Crystal; Space group; System; Theory; Remark; Result
gallium mononitride (GaN); -; Li(Ga)–Sc(Ga) center, charge -1, spin 1/2, about C1 symmetry, nucleus: Ga with 4 N at 1.94 to 1.95 Å, 3.51 Å from the atom with the most spin; hybrid DFT (HSE06); the isotropic part lacks core polarization; "⁶⁹Ga principal hyperfine coupling constant (smallest in magnitude) -8.91 MHz; middle principal value of A(⁶⁹Ga) by magnitude -10.2 MHz; principal value of A(⁶⁹Ga) with the greatest magnitude -10.5 MHz"
amorphous form of Ga₂O₃; -; "Ga atom (bonded to 5 O; 3.72 Å from the defect) at an O vacancy with one H 2.3 Å away (charge -1; as H on metal; the missing O was bonded to 3 Ga; the metals nearest to the vacant site are Ga at 1.0 Å, Ga at 1.7 Å, Ga at 3.0 Å, Ga at 3.5 Å and Ga at 3.6 Å)"; DFT (r2SCAN); "such values missed their lab check; a learned potential made the glass; metals trap two of the electrons; includes a lasting rearrangement of the glass; the sign means little, as η is near 1"; "C_Q(⁷¹Ga) -14.6 MHz; quadrupolar asymmetry 0.99"
clean Cu(110); -; reaction SiH4 → SiH3* + H* (dissociative adsorption), 1.08 nm² slab cell; RPBE//r2SCAN+rVV10; "r2SCAN+rVV10 missed its lab check on barriers; a barrierless path may exist"; "E_a from the adsorbed state 0.03 eV; E_TS relative to separated reactants 0.04 eV; barrier for the reverse reaction 0.20 eV"
amorphous In-Ga oxide (In:Ga = 2:1); -; "O atom (bonded to 4 In; 3.34 Å from the defect) at an O vacancy (charge 0; the missing O was bonded to 3 In; nearest metals In at 1.6 Å, In at 1.9 Å, In at 2.3 Å, In at 3.3 Å and In at 3.5 Å)"; HSE06 on r2SCAN geometries; "such values missed their lab check; a learned potential made the glass"; ¹⁷O quadrupolar coupling constant C_Q 2.73 MHz
niobium trialuminide (NbAl₃); I4/mmm, tetragonal; vacancy-mediated Fe diffusion, replacing aluminum, with an aluminum-site vacancy as its partner; DFT (r2SCAN); this method missed its lab check; extrinsic diffusion activation energy (fixed vacancy concentration) 1.31 eV
reaction Ru(C2H5)Cp(CO)* → Ru(C2H5)(CO)* + (Cp)* on Ru(10-11); -; -; optB88-vdW//rev-vdW-DF2; "the same calculation in rev-vdW-DF2 missed its lab check; a bond is so stretched that an adsorbate may be little more than its pieces; only an estimate, as no saddle converged"; transition-state energy relative to the adsorbed reactant 0.09 eV
a-SiO₂ (4.1 OH/nm²); -; "band of the Si-O stretch of OH bonded to Si (the lower in wavenumber of 2 such; one mode per cell) at the reacting site before the step O-H* + O-SiCl3* → (O)2SiCl2* + HCl (earlier: SiCl4 binds at O-H and loses Cl as HCl), lateral cell size 1.5 nm²"; DFT (PBEsol); "such values missed their lab check in r2SCAN+rVV10; one small patch, and a learned potential made the glass"; harmonic vibrational wavenumber ν̃ 907 1/cm
the gas-phase dissociative ionization e⁻ + LaCl3(CO) → LaCl3 + CO⁺ + 2 e⁻; -; -; r2SCAN-D4//ωB97X-D3(BJ); not checked against measurements; thermodynamic threshold (T = 0 K) 14.32 eV
surface reaction Al(CH₃)(ads) + H(ads) → Al(ads) + CH₄(ads) on Rh(100); -; -; r2SCAN+rVV10//rev-vdW-DF2; this method puts whole depositions too far uphill; reaction energy with each species adsorbed separately 0.46 eV
niobium subnitride (Nb₂N); P3̄1m, trigonal; one O atom captured by the Nb monovacancy, O with 5 Nb and 2 N neighbors, including Nb vacancy formation, chemical potentials from gaseous O₂ for O and the pure element for Nb; DFT (r2SCAN); not checked against measurements; "energy of solution ΔE_sol (ZPE not included) -0.96 eV; E_sol (with ZPE) -0.92 eV"
monoclinic hafnium dioxide; -; N(O)–Ta(Hf) center, S = 1/2 center of charge +1 and roughly C1 symmetry, on the O site coordinated by 3 Hf at 2.08 Å on average; PBEsol on HSE06 geometries; this charge is never the stable one; "summed spin population Σρ(Hf) 0.00 electrons; summed spin population Σρ(N) 0.73 electrons; summed spin population Σρ(O) 0.28 electrons; summed spin population Σρ(Ta) -0.01 electrons"
C; Fd-3m; Pd on C's site, net spin 0 μB at charge +2 and 1 μB at charge +1; hybrid DFT (HSE06); such energies were too low in their lab check; "vertical emission energy for radiative capture of an electron by the defect in charge state +2 4.07 eV; vertical electron photoionization energy of the defect in charge state +1 4.60 eV; classical (Franck-Condon) emission energy for radiative hole capture at charge +1 0.69 eV; vertical optical transition energy for hole ionization at q = +2 1.22 eV"
non-crystalline In–Ga–Zn oxide with [In]:[Ga]:[Zn] = 3:2:1; -; O atom (bonded to 3 Ga and 1 Zn at 1.89 to 2.35 Å), sample 4, generated by quenching, no defect introduced; HSE06 on r2SCAN geometries; "such values missed their lab check; a learned potential made the glass"; ¹⁷O quadrupolar coupling constant C_Q 4.43 MHz
Be-Zr codoped zincblende AlN with 12.5% and 12.5% of the cations replaced, respectively; -; 0 GPa, Al₃₆Be₆Zr₆N₄₈ quasirandom supercell, single configuration; DFT (r2SCAN); not checked against measurements; lattice constant a 4.409 Å
the reaction Ir(CH2CHCH2)(CO)3* → Ir(CH2CCH2)(CO)3* + H* on Ir(211) precovered with 2.2 CH2CHCH2 per nm²; -; 1.82 nm² cell; rev-vdW-DF2; this method missed its lab check on clean surfaces' barriers; "transition-state energy relative to the gas-phase reactant -3.11 eV; transition-state destabilisation relative to the clean surface, both energies referenced to the gas (positive = less stable) 0.83 eV"
Si0.5Ge0.5(100), with OH on each dimer's Si and H on its Ge, on alternate sides of the row; -; "surface Ge atom (bonded to H, Si and Ge, and to Mo of the adsorbate; 1.4 Å below the adsorbate-free surface's top heavy atom) beside reacted MoF6 (split into F5Mo (on Ge) and F (on Si)), coverage 0.82 per nm²"; r2SCAN on r2SCAN+rVV10 geometries; "one random arrangement of the alloy; other products may be lower; less sure, as electrons probably drifted into a level that the hole pulls down"; q_Bader(Ge) with the core hole (hole charge included) -0.11 e
Me-amd adsorbed on Al-terminated NiAl(100); -; Me-amd: N,N'-dimethylacetamidinate; rev-vdW-DF2; -; "q_ads (Bader) -2.41 e; ΔΦ_ads at an area of 1.0 nm² per adsorbate -0.65 eV; upper end of the adsorbate's harmonic vibrational spectrum 2997 1/cm"
aluminium arsenide (AlAs); -; Al(As), overall spin moment 2 μB when the defect charge is 0, 1 μB when it is -1; hybrid DFT (HSE06); -; "mass-weighted displacement ΔQ between charge states 0 and -1 2.85 amu^½ Å; max. atomic displacement, 0/-1 0.20 Å"
β-Si3N4; P63/m; C on Si's site next to Mg on Si's site, charge -1, spin 1/2, about C1 symmetry, nucleus: Si with 4 N at 1.68 to 1.75 Å, 3.24 Å from the atom with the most spin; hybrid DFT (HSE06); the isotropic part lacks core polarization; "eigenvalue of A(²⁹Si) closest to zero 10.0 MHz; ²⁹Si A-tensor principal component of second-largest magnitude 11.5 MHz; ²⁹Si principal hyperfine coupling constant of largest magnitude 12.6 MHz"
OH/H-terminated Si(100)-(2×1) (one of each per dimer, all OH on the same side of the dimer row); -; reaction O-H* + Ta(NMe2)5 → O-Ta(NMe2)4* + HNMe2 (first ligand exchange), periodic cell with a 1.18 nm² cross section; r2SCAN+rVV10; its k-points omit Γ, so the gap may be too wide; position of the reacted slab's lowest empty electronic state relative to E_vac after release of any product gas -2.85 eV
W diffusion along the Σ19 (116)[1-10] symmetric tilt grain boundary in bcc Mo; -; -; DFT (PBEsol); the same calculation in r2SCAN missed its lab check; "migration energy of the W–vacancy pair on Mo sites along [331̄] 2.36 eV; migration activation energy E_m of interstitial(cy) W parallel to [11̄0] 1.22 eV; migration activation energy E_m of interstitial(cy) W parallel to [331̄] 2.96 eV"
monoclinic zirconium oxide; -; Cl(O)–Oᵢ center, charge -2, spin 1/2, on the O site with 3 Zr at a mean 2.09 Å, about C1 symmetry, nucleus: Zr with 7 O at 2.05 to 2.21 Å, 3.38 Å from the atom with the most spin; r2SCAN on HSE06 geometries; not checked against measurements; e²qQ/h (⁹¹Zr) -28.5 MHz
amorphous In-Ga-Zn oxide (In:Ga:Zn = 2:3:1); -; "O atom (bonded to 1 In and 2 Ga; 3.24 Å from the defect) at an O vacancy (charge +2; the missing O was bonded to 1 In and 2 Ga; nearest metals In at 2.0 Å, Ga at 2.3 Å, Ga at 2.5 Å, Ga at 3.5 Å and Ga at 3.7 Å)"; HSE06 on r2SCAN geometries; "such values missed their lab check; a learned potential made the glass; includes a lasting rearrangement of the glass"; ¹⁷O quadrupolar coupling constant C_Q 5.69 MHz
titanium monosilicide (TiSi); Pnma, orthorhombic; Sb in solid solution, chemical-potential range limited by precipitation of the pure elements or by vacancies forming spontaneously, without other compounds as competing phases; PBEsol on r2SCAN geometries; the same calculation in r2SCAN missed its lab check; "equilibrium E_a for Si-vacancy-assisted diffusion from the ground-state site, Ti-rich 4.24 eV; equilibrium activation energy Q for diffusion via Si vacancies in the Si-rich limit, measured from its lowest-energy site 5.95 eV"
SiH2(NHtBu)2 adsorbed on bare In0.5Ga0.5As(110); -; coverage 0.51 per nm², intact; HSE06-D3//r2SCAN+rVV10; "the same calculation in r2SCAN+rVV10 missed its lab check; the alloy is an ordered stand-in"; ΔE_ads (negative means binding) -1.45 eV
Al(CH3CH(CH2)CH3)3 adsorbed on Al-terminated RuAl(100) precovered with 1.9 tmm per nm²; -; 1.61 nm² cell, tmm: trimethylenemethane; rev-vdW-DF2; -; "maximum Al–C bond distance in the adsorbate 2.00 Å; max. C-C bond length (adsorbate) 1.54 Å"
cadmium(II) telluride (CdTe); -; Sb(Cd), overall spin moment 1 μB when the defect charge is +2, 0 μB when it is +1; DD-r2SCAN; -; "mass-weighted displacement ΔQ between charge states +2 and +1 3.11 amu^½ Å; max. atomic displacement, +2/+1 0.09 Å"
gaseous Ti(GeH3)(NMe2)3; -; name: tris(dimethylamido)(germyl)titanium; binary-encounter-Bethe (BEB) theory on Hartree-Fock orbitals with an ωB97M-V threshold; not checked against measurements; "Maxwellian electron-impact ionization rate coefficient at T_e = 2 eV 1.1e-15 m³/s; Maxwellian electron-impact ionization rate coefficient at T_e = 3 eV 7.5e-15 m³/s; Maxwellian electron-impact ionization rate coefficient at T_e = 5 eV 4.4e-14 m³/s; Maxwellian electron-impact ionization rate coefficient at T_e = 10 eV 2.2e-13 m³/s"
H_i near a-SiO₂ on β-Ga₂O₃(2̄01); -; 0.1 Å into the β-Ga2O3 from interface 2, bonded to 1 O at charge +1, bonded to 1 Ga at charge -1, Fermi level at the VBM of β-Ga2O3, against H2 molecules; hybrid DFT (HSE06); "one site in one model; the H stays a proton, with its electrons on the stack's own atoms; not checked against measurements"; defect formation energy in charge state 0 1.17 eV
amorphous CaMgSi₂O₆ network; -; reaction Mg-O + HF → Mg-F + H-O of one molecule with one Mg-O bond, single typical site, bond length 2.14 Å, first shell of target Mg: 4 O, of leaving O: 1 Si and 3 Mg, angles to the bond at O: 88°, 116°, 133°; r2SCAN+rVV10; "a learned potential made the glass; other bonds change too; the molecule falls apart with no barrier"; zero-point vibrational energy correction to the reaction energy (isolated molecule and bare glass as reactants) 0.12 eV
an O vacancy with added N near the interface of amorphous La2O3 on amorphous SiO2; -; 1.8 Å into the amorphous La2O3 from interface 1; HISS; "one site in one model; a nearby site is lower; a lower state of another sort isn't counted; includes a wider rearrangement of the stack; not checked against measurements"; N binding energy at fixed charge state q = +1 (free-atom reference, positive = bound) 4.56 eV
heavily doped AlSb (F-43m) with 1.56% substitution of Sb by C ([C] = 2.7×10²⁰ cm⁻³); -; regular array of uncharged dopant atoms, r2SCAN+rVV10-optimized cell of the undoped host, spin-orbit effects omitted; TASK on r2SCAN geometries; not checked against measurements; "energy of the L valley above the CBM (undoped) 0.373 eV; change from undoped to doped in the band-edge-referenced energy of the L conduction valley 0.033 eV; energy of the Γ valley above the CBM (undoped) 0.956 eV; doping-induced shift of the Γ valley relative to the conduction band edge 0.024 eV"